DFT results

We ran r²SCAN+SOC on the (100) Pt<sub>2</sub>SrZn<sub>4</sub> surface (P4<sub>2</sub>/mnm, No. 136) (slab thickness = 11.5 Å) (remark: doubtful: it includes the strain energy of another functional's geometry) and found that its specific surface energy is 1.3 J m⁻².
We ran PET-OMat-S (machine-learned potential) on neutral V<sub>Zn</sub> (site 1 of 3) in HgSTeZn (P3m1, No. 156) (relative to the pure elements, supercell of 36 atoms) and found that its defect formation energy is 2.1 eV.
When Hf<sub>3</sub>Rh<sub>4</sub>Si<sub>4</sub>Ti (Pm, No. 6) is calculated with PBEsol, the V/N is 15 Å^3/atom.
We ran MACE-MPA-0 (machine-learned potential) on Zr<sub>Ti</sub> in C<sub>5</sub>Hf<sub>2</sub>Nb<sub>2</sub>Ti (R3m, No. 160) (1 in every 4 substituted) and found that its substitution energy is 0.0 eV.
When FeRh4 (I4/mmm) is calculated with r²SCAN (remark: not the ground state), the V/N is 14 Å^3/atom.
We ran HSE06 on the (10-10) GdPdTl surface (P-62m, No. 189) (slab thickness = 13.3 Å) (remark: doubtful: it includes the strain energy of another functional's geometry) and found that its specific surface energy is 1.2 J m⁻².
We ran r²SCAN on AgCuNb<sub>2</sub>O<sub>6</sub> (P2<sub>1</sub>, No. 4) (remark: doubtful) and found that its average electron effective mass is 0.80 m_e.
When AlFeHfRh (F-43m, No. 216) is calculated with PBEsol, the lowest ω<sub>opt</sub>(Γ) (< 0 if imaginary) is 197.1 1/cm.